First-principles data

Task: estimate the r²SCAN+rVV10 result for BaMg₂N₂ (P3̄m1).
Answer: formation energy -0.81 eV per atom